compound  space group  observed  method  formation enthalpy [eV per atom]
W2C  P-31m  W2C (P-3m1): formation enthalpy -26.4 kJ/mol (298 K)  DFT-r2SCAN  0.0
BaTm2NiO5  P4/mbm  -  DFT-r2SCAN  -3.1